Computed values

We ran GFN1-xTB (tight binding) on SnGe$_2$Si$_5$ [P3m1] and found that its mean density of states in a window of roughly ±0.2 eV centred on E$_F$ is 0.102 states/eV per atom.